Calculated properties

When the CoAl5(10-10) surface (space group No. 164) (4.9 Å film) is calculated with GGA-PBEsol, the vacuum work function is 4.26 eV.

When the (101) surface of CuInSn (space group P42/mmc) (3.6 Å film) is calculated with vdW-DF-cx, the vacuum work function is 4.03 eV.

We ran r2SCAN meta-GGA on the ZrVSb(100) surface (space group No. 139) (8.0 Å film) and found that its vacuum work function is 4.20 eV.

We ran vdW-DF-cx on the Heusler NbNi2Ga(110) surface (space group No. 225) (6.3 Å film) and found that its vacuum work function is 4.19 eV.

When a thin film exposing the (100) face of Ca2Pd2Cu (about 7 Å thick (on the ordered crystal's own axes), with Sr for the outermost Ca) is calculated with r2SCAN meta-GGA, the vacuum work function is 2.82 eV.

We ran GGA-PBEsol on the YPdGa(001) surface (space group No. 62) (7.5 Å film) and found that its vacuum work function is 3.29 eV.

We ran HSE06 hybrid DFT on the Mg5In2Sn2(001) surface (space group No. 12) (18.5 Å film) and found that its vacuum work function is 3.66 eV.

We ran HSE06 hybrid DFT on the Zr2PtGe(010) surface (space group No. 11) (3.9 Å film) and found that its vacuum work function is 3.79 eV.

When the Au3In5Sb(100) surface (space group No. 44) (9.3 Å film) is calculated with DFT-LDA, the vacuum work function is 4.43 eV.

When the CoPt3(11-20) surface (space group No. 166) (5.4 Å film) is calculated with HSE12s, the vacuum work function is 5.10 eV.

When the Pd2AgZn6(10-10) surface (space group No. 189) (19.2 Å film) is calculated with vdW-DF-C09, the vacuum work function is 4.17 eV.

We ran rev-vdW-DF2 on the niobium gallium carbide MAX phase(11-20) surface (7.8 Å film) and found that its vacuum work function is 3.88 eV.

We ran HSE06 hybrid DFT on the Ag2CuIn4(001) surface (space group No. 12) (16.2 Å film) and found that its vacuum work function is 4.04 eV.

When the Co3Ag2Al(100) surface (space group No. 12) (8.1 Å film) is calculated with WC, the vacuum work function is 4.02 eV.

When the V3C(010) surface (space group No. 62) (6.5 Å film) is calculated with HISS, the vacuum work function is 4.02 eV.

We ran GGA-PBEsol on the Ta2WO6(001) surface (space group No. 136) (4.2 Å film) and found that its vacuum work function is 3.14 eV.

We ran BEEF-vdW on the SrLa4Pt4(100) surface (space group No. 87) (19.1 Å film) and found that its vacuum work function is 3.20 eV.

When the Ta2NbSiC4(11-20) surface (space group No. 156) (4.9 Å film) is calculated with GGA-PBEsol, the vacuum work function is 4.27 eV.

We ran DFT-LDA on a sheet of Bi3Te4 (space group R-3m) (2 layers) and found that its vacuum work function is 4.60 eV.

We ran GGA-PBEsol on the ZrCuSiP(100) surface (space group No. 129) (3.6 Å film) and found that its vacuum work function is 4.63 eV.

We ran DFT-LDA on the Y4NbN5(110) surface (space group No. 79) (10.6 Å film) and found that its vacuum work function is 0.99 eV.

We ran r2SCAN meta-GGA on the Ti4FePd3(110) surface (space group No. 123) (4.0 Å film) (remark: doubtful) and found that its vacuum work function is 4.04 eV.

We ran r2SCAN meta-GGA on the (100) surface of MgAg8Sn2 (space group C2/m) (14.6 Å film) and found that its vacuum work function is 4.35 eV.

When the Pt3Cu(110) surface (space group No. 123) (7.7 Å film) is calculated with vdW-DF2, the vacuum work function is 5.78 eV.

We ran r2SCAN meta-GGA on the Hf6PdGa2(10-10) surface (space group No. 189) (20.2 Å film) and found that its vacuum work function is 4.11 eV.

We ran r2SCAN meta-GGA on the TiCoP(001) surface (space group No. 62) (10.2 Å film) and found that its vacuum work function is 3.71 eV.

When the Fe2Mo(10-10) surface (space group No. 194) (8.0 Å film) is calculated with r2SCAN meta-GGA (remark: doubtful), the vacuum work function is 4.28 eV.

We ran r2SCAN meta-GGA on the Ba3Sr2In4(10-11) surface (space group No. 164) (18.4 Å film) and found that its vacuum work function is 2.27 eV.

When the (0001) surface plane of Co (cobalt metal) (space group No. 191) (3.2 Å film) is calculated with DFT-LDA, the vacuum work function is 4.47 eV. Experimentally, Co (P63/mmc) has a work function of 5.2 eV (single crystal, (0001) face, angle-resolved photoemission).

When the V4N2PAs(11-20) surface (space group No. 187) (4.5 Å film) is calculated with HSEsol, the vacuum work function is 4.55 eV.

We ran r2SCAN meta-GGA on the half-Heusler ZrNiGe(110) surface (space group No. 216) (6.2 Å film) and found that its vacuum work function is 4.00 eV.

We ran r2SCAN meta-GGA on the Ca2MgCu4(101) surface (space group No. 140) (12.0 Å film) and found that its vacuum work function is 3.36 eV.